1. arsenic triselenide in C2/m, #12, substitutional Be on the As site, on the 4i site with 6 Se neighbours at a mean 2.68 Å: r2SCAN+rVV10 with HSE06 band edges (remark: a charge may not be stable; a further charge may be stable; this method missed its lab check) upper limit of the stable charge-state range 1 e, lowest stable charge state q -1 e
2. indium nitride, interstitial Li atom: r2SCAN with HSE06 band edges (remark: a lower state may be missing; this method missed its lab check) upper limit of the stable charge-state range 1 e, lowest stable charge state q 0.00 e
3. Al₃InAs₄ in P4̄3m, #215, substitutional Na on the Al site, an ordered alloy: HSE upper limit of the stable charge-state range 0.00 e, lowest stable charge state q -2 e
4. orthorhombic tantalum(V) nitride, substitutional Be on the Ta site, on the 8f site with 6 N neighbours at a mean 2.09 Å: r2SCAN with HSE06 band edges (remark: a charge may not be stable; a further charge may be stable) upper limit of the stable charge-state range 1 e, lowest stable charge state q -3 e
5. ZnMgSe₂ in P4̄m2, #115, substitutional Mo on the Mg site, an ordered alloy: HSE upper limit of the stable charge-state range 2 e, lowest stable charge state q -1 e
6. Zn2SnO4 in P4122, Y on Sn's site: r2SCAN with HSE06 band edges (remark: this method missed its lab check) upper limit of the stable charge-state range 1 e, lowest stable charge state q -1 e
7. rhombohedral bismuth selenide, substitutional Zn on the Bi site: DD-RSH-CAM (remark: this method missed its lab check) upper limit of the stable charge-state range 0.00 e, lowest stable charge state q -1 e
8. magnesium aluminate spinel in Fd3̄m, #227, interstitial K atom: HSE (remark: a lower state may be missing; this method missed its lab check) upper limit of the stable charge-state range 1 e, lowest stable charge state q 0.00 e
9. AlInP₂ in P4̄m2, #115, substitutional Fe on the Al site: HSE (remark: this method missed its lab check) upper limit of the stable charge-state range 0.00 e, lowest stable charge state q -1 e
10. silicon carbodiimide nitride in Aea2, #41, substitutional La on the C site: r2SCAN with HSE06 band edges (remark: a further charge may be stable; this method missed its lab check) upper limit of the stable charge-state range 3 e
11. AlGaSb₂ in P4̄m2, #115, interstitial Na atom, an ordered alloy: HSE (remark: a lower state may be missing; this method missed its lab check) upper limit of the stable charge-state range 1 e, lowest stable charge state q 0.00 e
12. Zn4SeS3 in P-43m, I on Se's site, an ordered alloy: HSE (remark: this method missed its lab check) upper limit of the stable charge-state range 1 e, lowest stable charge state q 0.00 e
13. wurtzite beryllium oxide in P6₃mc, #186, interstitial Ti atom: HSE (remark: a lower state may be missing; a further charge may be stable; this method missed its lab check) upper limit of the stable charge-state range 4 e, lowest stable charge state q -4 e
14. zinc selenide, interstitial Pt atom: r2SCAN with HSE06 band edges (remark: a lower state may be missing; a further charge may be stable; a charge may not be stable) upper limit of the stable charge-state range 2 e
15. rock-salt lead selenide in Fm3̄m, #225, interstitial Cr atom: r2SCAN+rVV10 with HSE06 band edges (remark: a lower state may be missing; a charge may not be stable; a further charge may be stable; this method missed its lab check) upper limit of the stable charge-state range 2 e
16. gallium phosphide, interstitial Mn atom: HSE (remark: a lower state may be missing; this method missed its lab check) upper limit of the stable charge-state range 2 e, lowest stable charge state q 0.00 e
17. ZnMgO₂ in Pmc2₁, #26, substitutional Cd on the Mg site, an ordered alloy: r2SCAN with HSE06 band edges upper limit of the stable charge-state range 1 e, lowest stable charge state q 0.00 e
18. gallium antimonide, substitutional Se on the Sb site: r2SCAN+rVV10 with HSE06 band edges (remark: a further charge may be stable; this method missed its lab check) upper limit of the stable charge-state range 1 e, lowest stable charge state q 0.00 e
19. wurtzite cadmium sulfide, substitutional vanadium on the Cd site: HSE (remark: this method missed its lab check) upper limit of the stable charge-state range 1 e, lowest stable charge state q 0.00 e
20. Al₃YN₄ in Cm, #8, substitutional Pb on the Al site, an ordered alloy, on the 2a site with 4 N neighbours at a mean 1.96 Å: HSE (remark: a further charge may be stable; this method missed its lab check) upper limit of the stable charge-state range 1 e
21. dysprosium oxide in Ia3̄, #206, interstitial Pd atom: r2SCAN with HSE06 band edges (remark: a further charge may be stable; a lower state may be missing) upper limit of the stable charge-state range 4 e, lowest stable charge state q -2 e
22. rhombohedral molybdenum disulfide, substitutional Bi on the Mo site: DD-RSH-CAM (remark: this method missed its lab check) upper limit of the stable charge-state range 0.00 e
23. α-tellurium dioxide in P4₁2₁2, #92, interstitial Ag atom: HSE (remark: a lower state may be missing; a charge may not be stable; the carriers may be the host's own; this method missed its lab check) upper limit of the stable charge-state range 3 e
24. Al₇InN₈ in Cm, #8, substitutional K on the In site, an ordered alloy: HSE (remark: a further charge may be stable) upper limit of the stable charge-state range 2 e, lowest stable charge state q -2 e